At the DD-RSH-CAM level, a S-on-O substitution in B1 magnesium oxide shows a shortest S–Mg separation, defect charge 0 of 2.29 Å and an off-center displacement of S (charge state 0) of 0.00 Å. According to r2SCAN meta-GGA, S on F's site in rutile MgF2 (P42/mnm) has a shortest S–Mg separation, defect charge -1 of 2.25 Å and an off-center displacement of S (charge state -1) of 0.62 Å.